DFT results

Compound & Symmetry & Method & Remark & Result \\
\hline
C$_{8}$H$_{8}$HoNO$_{9}$ & No. 2 & r2SCAN+rVV10 & 4f levels left out & distance to the convex hull 131 meV/atom; crystal density 2.73 g/cc \\
Rb$_{2}$O$_{2}$F$_{2}$ & No. 14 & r²SCAN & - & distance to the convex hull 49 meV/atom; cohesive energy E$_{c}$ 3.36 eV per atom; crystal density 3.00 g/cc \\